Simulation summary

Calculations on Sr4Ir2CdIn3 [Cm] with r2SCAN+SOC (remark: doubtful: it includes the strain energy of another functional's geometry) yield an energy of mixing from Sr2IrCd2 and Sr2IrIn2 in the C2/m structure of 12.12 meV/atom.